Compound  Space group  Method  Result
Pd8Sn3  C2/m  LDA  electronic DOS in a window of about ±0.4 eV centered on the Fermi energy 0.434 states/eV per atom
Al4PN3  Pm-3m  PET-OMAD-S (machine-learned potential)  bulk modulus K 186 GPa